gaseous InMe2(acac), name: (acetylacetonato)dimethylindium | G0W0@ωB97X-D3(BJ)//ωB97X-D3(BJ) (remark: not checked against measurements) | binding energy of occupied level 8 (counted from the highest, with levels of like energy grouped): 13.5 eV | binding energy of occupied level 9 (counted from the highest, with levels of like energy grouped): 13.7 eV | binding energy of occupied level 10 (counted from the highest, with levels of like energy grouped): 14.3 eV | binding energy of occupied level 11 (counted from the highest, with levels of like energy grouped): 14.3 eV | binding energy of occupied level 12 (counted from the highest, with levels of like energy grouped): 14.7 eV | binding energy of occupied level 13 (counted from the highest, with levels of like energy grouped): 15.1 eV
gaseous ZnMeCl, name: chloro(methyl)zinc | G0W0@ωB97X-D3(BJ)//ωB97X-D3(BJ) (remark: not checked against measurements) | binding energy of occupied level 8 (counted from the highest, with levels of like energy grouped): 24.2 eV
gaseous ZnEt(NHtBu), name: (tert-butylamido)(ethyl)zinc | G0W0@ωB97X-D3(BJ)//ωB97X-D3(BJ) (remark: not checked against measurements) | binding energy of occupied level 8 (counted from the highest, with levels of like energy grouped): 12.9 eV | binding energy of occupied level 9 (counted from the highest, with levels of like energy grouped): 13.0 eV | binding energy of occupied level 10 (counted from the highest, with levels of like energy grouped): 13.7 eV | binding energy of occupied level 11 (counted from the highest, with levels of like energy grouped): 14.0 eV | binding energy of occupied level 12 (counted from the highest, with levels of like energy grouped): 14.3 eV | binding energy of occupied level 13 (counted from the highest, with levels of like energy grouped): 14.8 eV